Computed values

DFT (PBEsol) gives AgCuGa2Te3Se in P1, no. 1 (P1 site ordering, fraction of unlike pairs = 50%) a formation energy per atom of -0.23 eV/atom.

PET-MAD-S 1.6 (machine-learned potential) predicts that CsMgBiBr6 in P-31c, no. 163 has an elastic stiffness constant C44 of 5.48 GPa, an isotropic Poisson ratio (VRH) of 0.355, a polycrystalline longitudinal elastic wave velocity vl of 2.437 km s⁻¹, a transverse wave speed cT in a polycrystalline solid of 1.156 km s⁻¹ and a Debye characteristic temperature from elastic data of 112.9 K.

OFR2 gives Zr8Cu2AsP in P4/m (at 10 GPa) an average DOS within approximately ±0.4 eV of the Fermi level of 0.823 states/eV per atom.

r2SCAN meta-GGA gives SnGe8Si3 in P3m1, no. 156 a volume of 23.0 Å3/atom.

DFT (PBEsol) gives CrPt5 in P4/mmm (+1% biaxial strain in the (001) plane) (remark: doubtful) a magnetic moment per atom of 0.10 μ_B/atom.

r2SCANh predicts that tetragonal scheelite BiVO4 in I41/a has a calculated band gap of 3.24 eV.

r2SCAN+D3(BJ) gives ZrMo2O8 in P-3m1, no. 164 a harmonic mean of the directional hole effective masses of 2.840 m₀.

vdW-DF-C09 gives SiF4 in C2/c, no. 15 (+2% equibiaxial strain in (001), other strain components zero) a strain-induced change in total energy of 1.841 meV atom⁻¹ and a half-trace of the in-plane stress tensor (compression negative) of 1.156 GPa.